Computed values

[GW (G0W0@r2SCAN)] triclinic NiTa2Cl12 (P-1), -3.6% [100] uniaxial strain, lateral dimensions fixed: computed band gap = 4.04 eV
[PBEsol+D3(BJ)] orthorhombic Sr2SnO4 (Cmce): volume = 14.7 Å³ per atom
[OFR2] hexagonal Cr2N: formation energy = -0.44 eV per atom [measured: formation enthalpy = -125.5 kJ/mol (hexagonal, 298 K)]
[LDA] hexagonal Al2TeSe (P6_3mc): hole mass (harmonic mean over directions) = 0.306 m_e